## LuHfNi2Ga4 (#38)
PBEsol+DMFT results
largest lasting moment of a d shell in the paramagnet: 0.014 μB
largest instantaneous moment of a d shell: 1.011 μB
mass enhancement of the quasiparticles: 1.077

## Nb4AlGeC2 (P-6m2)
PBEsol+DMFT results
largest lasting moment of a d shell in the paramagnet: 0.057 μB
largest instantaneous moment of a d shell: 1.698 μB
mass enhancement of the quasiparticles: 1.067